First-principles data

PBE+D3(BJ) gives monoclinic BiSbS₃ in C2/m, #12 a mean atomic volume of 24 Å³ per atom.

DFT (PBE) predicts that VNiF in R3m has a mean atomic volume of 12 Å³ per atom.